Calculated properties

1. Si3Ge2Sn (space group I-4m2), -2.4% uniaxial strain along [001]: DFT (LDA) volume 22.3 Å³ per atom
2. strontium yttrium scandium oxide Sr$_{4}$YSc$_{7}$O$_{16}$ (space group Pm): DFT-PBEsol volume 12.5 Å³ per atom